{"compound": "LaN₂OTa", "space_group": "Fmmm", "system": "uniaxial [010] strain of +2%, laterally clamped", "method": "PBEsol", "strain-induced change in total energy [meV atom⁻¹]": 5.630, "uniaxial stress (tension positive) [GPa]": 7.106}
{"compound": "alpha-LiAlO2", "space_group": "R-3m", "method": "r2SCAN", "calculated bandgap [eV]": 7.38}
{"compound": "MoSeTe", "system": "two-dimensional (2D) nanosheet, in-plane uniaxial ε = -0.75%, ⊥ shortest lattice translation", "method": "HSE06@PBE", "remark": "doubtful", "electron affinity χ [eV]": 3.79}
{"compound": "alpha-quartz SiO2", "space_group": "P3221", "system": "-2% uniaxial strain along [0001]", "method": "AM05", "strain-induced change in total energy [meV atom⁻¹]": 1.695, "uniaxial stress (tension positive) [GPa]": -2.241}
{"compound": "HgZnSe2", "space_group": "P3m1", "method": "optB88-vdW", "compression modulus [GPa]": 58}
{"compound": "GaInNa₂", "space_group": "F4̄3m", "method": "r2SCAN", "V/N [Å³/atom]": 22.0}
{"compound": "GaAl2As3", "space_group": "I-4m2", "method": "PBE", "calculated direct band gap [eV]": 1.297}
{"compound": "Se₃TeV₂", "system": "two-dimensional (2D) nanosheet, biaxial strain ε∥ = -2.4%", "method": "HSE06", "remark": "doubtful: the run may have ended in a false, metastable or unconverged electronic or spin state", "maximum spin magnetic moment on a single atom [μ_B]": 1.340}